Computed values

- wurtzite GaN (P63mc), Cd on Ga's site next to a vacancy of N, net spin 0 μB at charge +2 and 1 μB at charge +1: HSE06 + one-dimensional multiphonon theory (remark: one charge is never the lowest (negative U); other routes probably dominate; such values missed their lab check badly, and real capture can be far faster) hole-capture cross section of the +1 charge state at 150 K, direct multiphonon process 1.8e-19 cm², hole-capture cross section of the +1 charge state at 450 K, direct multiphonon process 1.2e-18 cm², direct multiphonon rate coefficient for hole capture at room temperature into the defect with initial charge q = +1 7e-12 cm³/s, apparent activation energy E_σ for hole capture at charge +1, from the cross-section near 300 K 0.04 eV